SrInGeH [No. 156] was studied in PBEsol, where its elastic constant C44 equals 34.04 GPa, its Poisson's ratio (Hill average) equals 0.207, its longitudinal speed of sound in a polycrystal equals 4.079 km/s, its transverse speed of sound in a polycrystal equals 2.479 km/s and its elastic Debye temperature equals 295.2 K. Mn2FeRuNi2Ga2 [No. 115] was studied in r²SCAN, where its density of states within about 0.4 eV of the Fermi level equals 0.546 states/eV per atom, its spin polarisation near the Fermi level equals 56.10 %, its largest spin moment on one atom equals 3.339 μB, its orbital moment of the most magnetic element equals 0.023 μB and its energy of mixing from MnRuNiGa and MnFeNiGa in the F-43m structure equals -2.039 meV/atom. Within PBEsol, B24C5As [No. 1] (two dopants in close proximity) (remark: doubtful: the cells may differ in a second way, such as a distortion that only some of them made, so their differences needn't come from the stated change) is found to have a computed widest gap near the Fermi level of 1.172 eV and a computed gap between filled and empty levels of 0.379 eV. the NH4At (1 1 0) surface [No. 215] (12.3-Å-thick slab) was studied in r²SCAN, where its surface energy equals 0.15 J/m2. Within HSE06+D3(BJ), a nanosheet of Mo2VSe5Te [No. 8] (thickness of 2 layers) (remark: doubtful) is found to have an electron affinity of 5.51 eV. Substitutional nitrogen on the oxygen site (site 1 of 2) in strontium zinc oxide [No. 33] (1 out of 16) was studied in HSE06 (remark: doubtful: it includes the strain energy of another functional's geometry), where its substitution energy equals 5.32 eV. Within r²SCAN+D4, a neutral gallium vacancy defect (site 1 of 4) in cadmium gallium aluminum oxide (CdGa5Al5O16) [No. 8] (27-atom supercell) is found to have a net spin moment of the cell of 3 μB and a largest spin moment on one atom of 0.585 μB. A neutral platinum vacancy defect in intermetallic Pt2Pd7 [No. 189] (27-atom supercell) was studied in PBEsol, where its density of states within about 0.4 eV of the Fermi level equals 1.674 states/eV per atom. Within r²SCAN+D3(BJ)-ATM, Br substituting for O (next to 1 V) in ZrV2O7 [Pa-3] (1 in 28) (remark: doubtful: it includes the strain energy of another functional's geometry) is found to have a substitution energy of 2.53 eV. A thin film exposing the (101) face of intermetallic BaSr2In3 (≈8-Å-thick layer, film plane {310} in the underlying cubic frame, outermost In exchanged for Al) was studied in PBEsol, where its mean distance to the nearest neighbour equals 3.286 Å, its height between the outermost atoms equals 6.088 Å and its distance from a replaced site to the nearest atom of the rest of the film equals 2.909 Å. magnesium zinc telluride (MgZn2Te3) [No. 36] was studied in r²SCAN+SOC (remark: doubtful: it includes the strain energy of another functional's geometry), where its energy of formation equals -0.70 eV/atom. Mg substituting for Co in Co2AlSi2 [P-3m1] (1 in 12) was studied in PBEsol, where its density of states within about 0.4 eV of the Fermi level equals 0.277 states/eV per atom. Within mBEEF, the (0 1 0) face of ruthenium palladium oxide (RuPdO4) [No. 65] (9.5-Å-thick slab) is found to have a density of states within about 0.2 eV of the Fermi level of 0.918 states/eV per atom. Substitutional arsenic on the sulfur site (site 2 of 2) in Hf2TaS4Se2 [No. 164] (1 out of 16) was studied in r²SCAN+rVV10+SOC, where its density of states within about 0.4 eV of the Fermi level equals 0.253 states/eV per atom. Within HSE12s, intermetallic BaHg2Ga3 [No. 191] is found to have a density of states within about 0.4 eV of the Fermi level of 0.361 states/eV per atom. Within HSEsol, the (11-20) face of lithium uranium nitride (Li2UN2) [No. 164] (3.4-Å-thick slab) (remark: doubtful) is found to have an electron affinity of 2.18 eV. Within HISS, antiperovskite MgCo3C [Pm-3m] is found to have a density of states within about 0.4 eV of the Fermi level of 0.462 states/eV per atom, a spin polarisation near the Fermi level of -81.53 % and a largest spin moment on one atom of 1.959 μB. Within r²SCAN+SOC, a neutral hydrogen interstitial in calcium platinum aluminum germanide (Ca2Pt3AlGe4) [No. 115] (30-atom supercell) is found to have a density of states within about 0.4 eV of the Fermi level of 0.345 states/eV per atom. the intermetallic Ca6IrAg5 (0 1 0) surface [No. 65] (7.6-Å-thick slab) was studied in HSEsol (remark: doubtful: it includes the strain energy of another functional's geometry), where its surface energy equals 0.64 J/m2. Within r²SCAN-L, niobium tungsten nickel germanide (Nb3WNi4Ge4) [No. 6] (remark: doubtful: it includes the strain energy of another functional's geometry) is found to have an energy of mixing from NbNiGe and WNiGe in the Pnma structure of -6.539 meV/atom. A nanosheet of As3Se4 [No. 166] (thickness of 2 layers) was studied in vdW-DF3-opt1 (remark: doubtful), where its cleavage energy equals 0.35 J/m2. A neutral selenium vacancy defect (3-fold site) in barium silver selenide (Ba2Ag2Se3) [No. 2] (28-atom supercell) was studied in r²SCAN, where its mean outward shift of the defect site's first shell of neighbours equals -0.450 Å and its largest shift of a host atom equals 1.319 Å. Within HSE06, intermetallic FePd2Ni5 [No. 139] (remark: doubtful: it includes the strain energy of another functional's geometry) is found to have an energy of formation of -0.15 eV/atom. Within r²SCAN+SOC, a neutral aluminum vacancy defect in intermetallic Pd3Al [No. 127] (32-atom simulation cell, Pd-rich chemical potentials) (remark: doubtful: it includes the strain energy of another functional's geometry) is found to have a defect formation energy of 1.14 eV.